Computed values

HLE16 gives Cl substituting for Se (site 4 of 4) in MgZnSSe (space group Pm) (1 in 8) a net spin moment of the cell of 1.001 μB and a largest spin moment on one atom of 0.222 μB.